Computed values

## MgPbHg6Se8 (space group Pm, no. 6), using the CdPbHg6Se8 cell parameters
DFT-LDA results
remark: doubtful: the gap is so narrow that the bands may be crossed or inverted
theoretical band gap: 0.06 eV

## Zn4SeTe2S (space group Cm), +1.6% uniaxial strain along [001]
GLLB-SC results
electron effective mass: 0.13 electron masses

## Cr2TiW2N5 (space group P3m1, no. 156), (0001) in-plane biaxial strain of +2%
r²SCAN results
density of states within about 0.2 eV of the Fermi level: 0.439 states/eV per atom
spin polarisation near the Fermi level: 68.90 %
largest spin moment on one atom: 1.872 μB

## Ir3RhAl4 (space group P2/m, no. 10)
GGA-PBEsol results
reflectance at 589 nm: 54.51 %
refractive index at 589 nm: 2.781
extinction coefficient at 589 nm: 3.187
refractive index at 193 nm: 2.236
extinction coefficient at 193 nm: 1.795

## CsRbAu6Se4 (space group Cm, no. 8)
r²SCAN results
density: 9.217 g/cm³
mean distance to the nearest neighbour: 2.677 Å
lattice constant a: 17.90 Å
lattice constant b: 3.842 Å
lattice constant c: 9.294 Å
β of the conventional cell: 104.7 °

## ordered AlAs0.875Sb0.125 (space group R3, no. 146)
r²SCAN results
electron effective mass: 0.08 electron masses

## Ba8Sn3GeP8 (space group P1, no. 1)
r²SCAN results
hole mass (harmonic mean over directions): 0.599 m_e

## Mn2PbAl (space group P4/mmm, no. 123)
HSE results
remark: doubtful: it includes the strain energy of another functional's geometry
formation energy: 0.25 eV per atom

## VAlO3 (space group P63/mmc, no. 194)
DFT-LDA results
density of states within about 0.2 eV of the Fermi level: 0.923 states/eV per atom
spin polarisation near the Fermi level: 100 %
largest spin moment on one atom: 1.557 μB

## Np3Tl (space group Pm-3m, no. 221)
HISS results
theoretical band gap: 0.00 eV

## KMnBiCl6 (space group P312, no. 149)
GGA-PBEsol results
formation energy: -1.28 eV per atom

## CuNi2AuIn2 (space group Cmmm, no. 65), ε_[001] = -3%, uniaxial
r²SCAN results
density of states within about 0.2 eV of the Fermi level: 0.460 states/eV per atom
energy relative to the unstrained cell: 1.569 meV/atom
uniaxial stress, positive in tension: -1.398 GPa

## CsCdIrCl6 (space group P312)
GGA-PBEsol results
elastic constant C33: 20.92 GPa
elastic constant C44: 6.35 GPa
Poisson's ratio (Hill average): 0.333
longitudinal speed of sound in a polycrystal: 2.675 km/s
transverse speed of sound in a polycrystal: 1.340 km/s
elastic Debye temperature: 142.2 K

## HfZr3SnO10 (space group R3m, no. 160)
r²SCAN results
hole mass (harmonic mean over directions): 0.872 m_e

## ordered Cd0.75Hg0.25S (space group Amm2, no. 38), (010) in-plane biaxial strain of +0.75%
DFT-LDA results
volume: 25.0 Å³ per atom

## ordered ZrSe1.2Te0.8 (space group P-3m1, no. 164)
r²SCAN results
density of states within about 0.4 eV of the Fermi level: 0.230 states/eV per atom